First-principles data

yttrium iodide (YI3) (space group R-3) by r2SCAN+rVV10 → electron affinity of the monolayer 3.49 eV, layer thickness z_max − z_min from atomic coordinates 3.51 angstrom, monolayer strain on release from the crystal 0.5 %, interlayer distance in the bulk crystal 6.94 angstrom, shortest distance between atoms in adjacent layers 4.23 angstrom
CuAu2F8 (copper gold fluoride) (space group P-1) by r2SCAN+rVV10 → electron affinity of the monolayer 6.56 eV, M_tot (monolayer) 1 μB per formula unit, layer thickness z_max − z_min from atomic coordinates 2.76 angstrom, interlayer distance in the bulk crystal 5.09 angstrom, shortest distance between atoms in adjacent layers 2.66 angstrom
Te4O9 (space group R-3) by r2SCAN+rVV10 → electron affinity of the monolayer 3.71 eV, layer thickness z_max − z_min from atomic coordinates 2.74 angstrom, monolayer strain on release from the crystal -0.2 %, interlayer distance in the bulk crystal 4.82 angstrom, shortest distance between atoms in adjacent layers 2.94 angstrom
PtGe2Te2Se2 (space group C2/m) by r2SCAN+rVV10 → electron affinity of the monolayer 4.68 eV, layer thickness z_max − z_min from atomic coordinates 6.25 angstrom, interlayer distance in the bulk crystal 8.10 angstrom, shortest distance between atoms in adjacent layers 3.64 angstrom
C3H5LiO4 (space group P2_1/c) by r2SCAN+rVV10 → electron affinity of the monolayer 0.88 eV, layer thickness z_max − z_min from atomic coordinates 3.44 angstrom, interlayer distance in the bulk crystal 4.77 angstrom, shortest distance between atoms in adjacent layers 1.65 angstrom
GeSb2Se4 (space group R-3m) by r2SCAN+rVV10 → electron affinity of the monolayer 4.66 eV, layer thickness z_max − z_min from atomic coordinates 10.10 angstrom, monolayer strain on release from the crystal -0.2 %, interlayer distance in the bulk crystal 12.89 angstrom, shortest distance between atoms in adjacent layers 3.65 angstrom
ytterbium oxychloride (YbOCl) (space group R-3m) by r2SCAN+rVV10 → electron affinity of the monolayer 6.97 eV, M_tot (monolayer) 1 μB per formula unit, layer thickness z_max − z_min from atomic coordinates 6.22 angstrom, monolayer strain on release from the crystal 0.0 %, interlayer distance in the bulk crystal 9.18 angstrom, shortest distance between atoms in adjacent layers 3.66 angstrom
EuSb2F12 (space group C2) by r2SCAN+rVV10 → electron affinity of the monolayer 5.31 eV, M_tot (monolayer) 7 μB per formula unit, layer thickness z_max − z_min from atomic coordinates 7.21 angstrom, interlayer distance in the bulk crystal 9.52 angstrom, shortest distance between atoms in adjacent layers 2.78 angstrom
MnTa2F12 (manganese tantalum fluoride) (space group P-1) by r2SCAN+U+rVV10 → electron affinity of the monolayer 3.86 eV, M_tot (monolayer) 5 μB per formula unit, layer thickness z_max − z_min from atomic coordinates 7.57 angstrom, interlayer distance in the bulk crystal 8.34 angstrom, shortest distance between atoms in adjacent layers 2.78 angstrom
tantalum disulfide (TaS2) (space group P6_3/mmc), layer: kind 2 of 2 by r2SCAN+rVV10 → electron affinity of the monolayer 5.91 eV, layer thickness z_max − z_min from atomic coordinates 3.12 angstrom, interlayer distance in the bulk crystal 5.99 angstrom, shortest distance between atoms in adjacent layers 3.50 angstrom
HfS2Cl2 (space group C2/m) by r2SCAN+rVV10 → electron affinity of the monolayer 4.21 eV, layer thickness z_max − z_min from atomic coordinates 3.97 angstrom, interlayer distance in the bulk crystal 6.14 angstrom, shortest distance between atoms in adjacent layers 3.43 angstrom
tungsten disulfide (WS2) (space group P-6m2) by r2SCAN+rVV10 → electron affinity of the monolayer 3.98 eV, layer thickness z_max − z_min from atomic coordinates 3.12 angstrom, monolayer strain on release from the crystal 0.0 %, interlayer distance in the bulk crystal 6.44 angstrom, shortest distance between atoms in adjacent layers 3.62 angstrom